First-principles data

The (1 3 0) surface of ordered CuGa₀.₈₇₅Al₀.₁₂₅O₂ (space group C2/m) was studied in r2SCAN, where its surface energy γ equals 1.02 J/m^2.
CdZnSb2 (space group P212121) was studied in r2SCAN+rVV10, where its theoretical density equals 6.63 g/cc, its formation energy with respect to competing phases equals 21 meV atom⁻¹ and its cohesive energy per atom equals 2.20 eV atom⁻¹.
Within r2SCAN, Ti₆Fe₇Al₁₆ (space group Fm3̄m) is found to have a shear modulus of 84 GPa and a Young modulus of 205 GPa.
Within r2SCAN, the (1 1 0) surface of CuAlTeSe (space group Cc) is found to have a surface energy γ of 0.42 J/m^2.